Simulation summary

When the reaction [C8H18O3P]* + Mo(CO)6 → [C8H18O3P]Mo(CO)5* + CO at a full inhibitor layer of octylphosphonic acid (bound by OctPO3H2 → PC8H18O3* + ½ H2; 5.0 per nm²) on clean (100) surface of TiN (A = 1.78 nm², P = 10 Pa) is calculated with transition-state theory on rev-vdW-DF2//r²SCAN+rVV10 (remark: not checked against measurements; from a constrained structure, not a true saddle; with estimated vibrations), the log10 of the reactive sticking probability at 250 °C is -42.9.
We ran transition-state theory on ωB97M-V//r²SCAN+rVV10 on the reaction [C8H17O3P]H* + Hf(NMe2)4 → [C8H17O3P]Hf(NMe2)3* + HNMe2 (Hf(NMe2)4 = tetrakis(dimethylamido)hafnium) at a full inhibitor layer of octylphosphonic acid (bound by OctPO3H2 + OH* → PC8H18O3* + H2O; 4.1 per nm²), less one molecule per cell, on amorphous SiO₂ with 4.1 OH/nm² (A = 1.45 nm², P = 10 Pa) (remark: not checked against measurements; a higher saddle may lie on the way; an unconfirmed saddle; one patch of a glass that a learned potential made; the reference layer relaxed to a lower form; the slab has a lower form; with estimated vibrations) and found that its Ea(from adsorbed state, 250 °C) in the Arrhenius rate law is 0.30 eV, its log10 k_fwd (k_fwd in s⁻¹, adsorbed reactant) at 250 °C is 9.4, its log10 of the reverse rate constant in s⁻¹ at 250 °C is 0.7 and its log10 of the reactive sticking probability at 250 °C is -1.5.
We ran rev-vdW-DF2//r²SCAN+rVV10 on the reaction O-[C3H9Si]* + ZrCp(NMe2)3 → O-Zr(C5H5)(NMe2)2* + [C3H9Si]NMe2 (ZrCp(NMe2)3 = (cyclopentadienyl)tris(dimethylamido)zirconium) at a full inhibitor layer of (dimethylamino)trimethylsilane (bound by SiMe3(NMe2) + H* → SiC3H9* + C2H7N; 2.5 per nm²), less one molecule per cell, on amorphous HfO₂ with 6.7 OH/nm² (A = 1.19 nm² per cell) (remark: not checked against measurements; from a constrained structure, not a true saddle; one patch of a glass that a learned potential made) and found that its transition-state level, with the zero of energy at the separated reactants is 0.92 eV and its activation barrier relative to the adsorbed state is 1.90 eV.
When the reaction Ru(EtCp)2 → C14H17Ru* + H* (by C-H scission; Ru(EtCp)2 = bis(ethylcyclopentadienyl)ruthenium) at a full inhibitor layer of aniline (bound by aniline → C6H6N* + ½ H2; 3.9 per nm²) on pristine Cu(100) (A = 1.01 nm², P = 10 Pa) is calculated with transition-state theory on rev-vdW-DF2//r²SCAN+rVV10 (remark: not checked against measurements; crowded by its periodic images; with estimated vibrations), the Ea(from adsorbed state, 250 °C) in the Arrhenius rate law is 2.75 eV and the log10 k_fwd (k_fwd in s⁻¹, adsorbed reactant) at 250 °C is -12.8.
We ran r²SCAN+rVV10 on the reaction Ru(tmm)(CO)3 → Ru(tmm)(CO)2* + CO* (Ru(tmm)(CO)3 = tricarbonyl(trimethylenemethane)ruthenium) at a full inhibitor layer of 1,2-ethanedithiol (bound by ethanedithiol → C2H5S2* + ½ H2; 3.2 per nm²) on pristine Ru(0001) (A = 1.57 nm² per cell) (remark: not checked against measurements; the inhibitors move aside, over an unknown barrier) and found that its ΔEr for forming the adsorbed products from the non-interacting reactants is -1.23 eV.